First-principles data

the elementary step CH$_{2}$CH$_{2}$CHC* + * → CHCH$_{2}$CHC* + H* on Ru(0001) was studied in rev-vdW-DF2 (remark: this method missed its lab check), where its reaction barrier measured from the adsorbed reactant equals 0.38 eV.
Within RPBE//rev-vdW-DF2, SiH$_{4}$* → SiH$_{3}$* + H* on acac-precovered Rh(111) (1.3 acac/nm²) (1.57 nm² cell, acac: acetylacetonate) (remark: it may split as it lands; the path may rise further; only an estimate, as no saddle converged; further bonds break past the saddle; the reactant is unbound in this method, so this means little) is found to have a reaction barrier measured from the adsorbed reactant of 0.01 eV.